Calculated properties

Within DFT-r2SCAN, InZn₂Sc₈ [C2/m, #12] is found to have a resistivity times mean free path along worst axis of 47.8 ×10⁻¹⁶ Ω m² and a spin polarisation of current of -2 %.